With DFT-r2SCAN, we obtain for orthorhombic Ga₃AlP₃Sb [Pmm2, #25] a cell length a of 3.980 angstrom, a unit cell dimension b of 3.984 angstrom and a c-axis lattice parameter of 11.24 angstrom.
With DFT-HSE06, we obtain for the (100) surface of orthorhombic Ta₄Ga₂C [Pbam, #55] (film 7.2 angstroms in thickness) (remark: doubtful: it includes the strain energy of another functional's geometry) a surface energy per unit area of 2.47 J/m².
With DFT-r2SCAN, we obtain for a slab cut parallel to the (10-10) plane of ScZr₂N₃ (approx. thickness: 11 Å, orientation: {211} (parent cubic basis), substitution: C for outermost N) a density of electronic states g(E) within roughly 0.2 eV on either side of the Fermi level of 0.386 states/eV per atom.
With DFT-PBEsol, we obtain for Ti_Mn in a sheet of MnAsSe₄ (25% Ti doping) a density of electronic states g(E) within roughly 0.4 eV on either side of the Fermi level of 0.354 states/eV per atom, a spin polarization around the Fermi energy of 2.41 %, a net spin magnetization integrated over the cell of 6.498 Bohr magnetons and a maximum spin magnetic moment on a single atom of 2.534 Bohr magnetons.